Computed values

Crystal  Case  Theory  Remark  XPS chemical shift ΔEb of the Ga 2p level relative to its mean in the defect-free film [eV]
a-InGaZnO4 obtained at a quenching rate of 270 K ps⁻¹  Ga atom (with a share of the trapped electrons; neighbours O at 1.90, 1.95 and 1.97 Å; nearest metal In at 2.76 Å; 1.08 Å from the defect) at an O vacancy (charge 0; the missing O was bonded to 2 In and 1 Ga; nearest metals Ga at 1.1 Å, In at 2.0 Å, In at 3.0 Å, Zn at 3.2 Å and In at 3.6 Å)  r2SCAN ΔSCF  not checked against measurements; a learned potential made the glass; includes a lasting rearrangement of the glass  -0.57